Calculated properties

QSGW run on COTe in R3m finished: theoretical minimum direct band gap = 6.539 eV
evGW@r2SCAN run on ScInO3 in Pmn21 finished: theoretical minimum direct band gap = 4.288 eV
r2SCAN run on Mg2Pt9Au in P4/mmm finished: B0 = 217 GPa
r2SCAN+D3(BJ)-ATM run on Ba2Pt2Pd2Sb3 in I-4m2 finished: volume = 25.3 Å³/atom
GW (G0W0 from r2SCAN) run on oxalonitrile (C2N2) in Pbca, +2% (001) biaxial strain, out-of-plane dimension fixed finished: theoretical VBM–CBM gap = 9.22 eV
PBEsol run on La2Cd2Ge in Cmcm, +1.5% uniaxial strain along [100] finished: density of electronic states g(E) within roughly 0.2 eV on either side of the Fermi level = 0.920 states/eV per atom, E_strain = 1.201 meV atom⁻¹, uniaxial stress (tension positive) = 1.055 GPa
PET-OMAD-S (machine-learned potential) run on P9Se4S2 in P-1 finished: wavenumber of the lowest-lying optical phonon at the Brillouin zone centre (negative if imaginary) = -43.69 cm^-1
DD-RSH-CAM run on ilmenite cadmium metastannate finished: theoretical minimum direct band gap = 4.103 eV [lab value: band gap = 3.07 eV (ilmenite)]
PBEsol run on ZnHgAs2P2 in P1, C2 order with 67% unlike pairs finished: density of electronic states g(E) within roughly 0.4 eV on either side of the Fermi level = 0.076 states/eV per atom
r2SCAN run on MnAu8Cu2 in C2/m, +1.5% (100) biaxial strain, out-of-plane dimension fixed finished: magnetization M = 0.40 Bohr magnetons per atom
EAM (force field) run on FeCo3Pd3 in Imm2 (remark: without LO-TO splitting) finished: highest phonon wavenumber at q = 0 (without LO–TO splitting) = 258 cm^-1
sX-LDA run on Ba2Ru2AsPF2 in Imma finished: theoretical VBM–CBM gap = 0.00 eV
r2SCAN run on PdNi2CoIn2 in Cmmm finished: theoretical VBM–CBM gap = 0.00 eV
MN12-SX run on RbAlP in C2/m finished: theoretical VBM–CBM gap = 1.57 eV
r2SCAN run on Cd3HgS3Se in Amm2 finished: hole eff. mass (directional harmonic avg.) = 0.272 m₀, VRH shear modulus G = 15.96 GPa, VRH Young's modulus = 43.83 GPa, Poisson's ratio (Voigt–Reuss–Hill average) = 0.373, speed of sound (longitudinal, polycrystalline) = 3.758 km/s
r2SCAN run on ZrHfMoN3 in I4mm finished: theoretical VBM–CBM gap = 0.00 eV
HSE06+D3(BJ) run on C2HgN2Se2 in P21/c finished: volume = 21.0 Å³/atom
r2SCAN run on YSc2InN4 in Cm finished: hole eff. mass (directional harmonic avg.) = 0.663 m₀, VRH shear modulus G = 120.5 GPa, VRH Young's modulus = 297.9 GPa, Poisson's ratio (Voigt–Reuss–Hill average) = 0.236, speed of sound (longitudinal, polycrystalline) = 7.779 km/s
OFR2 run on Co3PdTe8 in C2/m finished: density of electronic states g(E) within roughly 0.4 eV on either side of the Fermi level = 0.520 states/eV per atom
rev-vdW-DF2 run on BrI in P63/mmc finished: density of electronic states g(E) within roughly 0.2 eV on either side of the Fermi level = 0.986 states/eV per atom, mean magnitude of the group velocity on the Fermi surface = 1.767 10⁵ m/s, energy relative to the Cmcm phase = 379.5 meV atom⁻¹
HSE06+D3(BJ) run on uranium difluoride dioxide (UO2F2) in R-3m (remark: doubtful) finished: CBM effective mass = 7.52 m₀
PBEsol run on dibarium germanate (Ba2GeO4) in I4/mmm finished: ΔEf = -2.43 eV atom⁻¹
PET-OMAD-S+D3(BJ) (machine-learned potential) run on CuInGeS4 in I-4 finished: B0 = 46 GPa
LDA run on NbRuAl in Amm2 (remark: doubtful: it includes the strain energy of another functional's geometry) finished: ΔEf = -0.31 eV atom⁻¹